Task: estimate the r²SCAN+rVV10 result for indium on the aluminum site (In$_\text{Al}$) in AlPtFeHf (F-43m) (site fraction 1/8).
Answer: electronic DOS in a window of about ±0.4 eV centered on the Fermi energy 0.563 states/eV per atom, electron spin polarization in an energy window around E$_F$ 2.69 %, net spin magnetic moment per cell 8.285 μB and maximum atom-resolved spin moment 1.465 μB

Q: What does DFT-LDA give for SnAu$_2$Ba$_2$ (C2/m)?
A: The electronic DOS in a window of about ±0.4 eV centered on the Fermi energy is 0.465 states/eV per atom.